Calculated properties

We ran r2SCAN on Al1 In1 O3 (#160) and found that its calculated bandgap energy is 0.00 eV.

We ran LDA on YScO3 (P3m1) and found that its conduction-band effective mass is 0.96 m_0.

When Al2 B1 Ga1 Sb4 (#6) is calculated with MACE-MPA-0+D3(BJ) (machine-learned potential), the volume per atom is 26.0 A^3/atom.

When AlSb (F-43m) is calculated with r2SCAN+SOC, the calculated bandgap energy is 1.32 eV. In the lab, it shows a band gap of 1.63 eV (300 K).